First-principles data

When Ba2CoMoO6 (Fm-3m) (-2% biaxial strain in the (001) plane) is calculated with r²SCAN (remark: doubtful: the cells may differ in a second way, such as a distortion that only some of them made, so their differences needn't come from the stated change), the strain energy is -14.97 meV/atom, the mean in-plane stress (negative in compression) is -2.848 GPa and the average DOS within approximately ±0.2 eV of the Fermi level is 0.205 states/eV per atom.
We ran PBEsol on C14 NbFe2 (remark: doubtful) and found that its average DOS within approximately ±0.4 eV of the Fermi level is 1.301 states/eV per atom, its spin polarization near the Fermi level is 1.35 % and its maximum local spin moment is 0.967 μB.